First-principles data

Calculations on a vacuum-separated Hf0.5Zr0.5O2 (010) slab containing 6 cation planes and constructed from the non-centrosymmetric orthorhombic structure (space group Pca2_1) (peroxide-forming O adatoms at a coverage of 2 per 27 Å² on each side, polar axis along [001], Hf and Zr on alternating planes) with r2SCAN+rVV10 (remark: not checked against measurements) yield a surface stress along the cell's 5.06 Å edge (positive if tensile) of -1.70 N/m, a surface stress perpendicular to the cell's 5.06 Å edge (positive if tensile) of 0.29 N/m and a magnitude of the shear surface stress along the cell's 5.06 Å edge of 1.38 N/m.

Calculations on MoCl5 adsorbed on a full inhibitor layer of benzoic acid (bound by PhCOOH + NH2* → C7H5O2* + NH3; 4.3 per nm²), less one molecule per cell, on amorphous Si3N4 with 4.3×10¹⁴ cm⁻² NH2 and 4.3×10¹⁴ cm⁻² NH (1.16 nm² surface unit cell, gas-phase pressure of 10 Pa) with transition-state theory on optB88-vdW//r2SCAN+rVV10 (remark: not checked against measurements; one patch of a glass that a learned potential made; the slab has a lower form; with estimated vibrations) yield a log10 of the equilibrium fractional coverage by the intact molecule, ignoring reactions (400 °C) of -7.2.

With DFT-r2SCAN, we obtain for an O atom (neighbours Ga at 1.89 Å (which has 4 O), Zn at 2.02 Å (3 O), Ga at 2.04 Å (4 O), Zn at 2.19 Å (4 O); 2.15 Å from the defect) at an O vacancy (charge +1; the missing O was bonded to 1 Ga and 2 Zn; nearest metals Ga at 1.6 Å, Zn at 1.9 Å, Zn at 1.9 Å, Zn at 3.4 Å and Zn at 3.5 Å) in Ga-Zn-O in the amorphous phase (Ga:Zn at. ratio 1:1) (remark: not checked against measurements; a learned potential made the glass; this form is never the stable one in HSE06) an isotropic ¹⁷O hyperfine coupling of -75.8 MHz, a principal ¹⁷O hyperfine value (smallest in size) of -67.1 MHz, a principal ¹⁷O hyperfine value (middle in size) of -67.4 MHz and a principal ¹⁷O hyperfine value (largest in size) of -92.8 MHz.

Calculations on the reaction SiN(C(CH3)(NCH3))(CH3)* → Me-amd* + Si* on Ni/Si-terminated NiSi(111) (Me-amd: N,N'-dimethylacetamidinate) with optB88-vdW//rev-vdW-DF2 (remark: the same calculation in rev-vdW-DF2 missed its lab check; the surface itself rearranges) yield an activation barrier from the adsorbed reactant of 0.73 eV.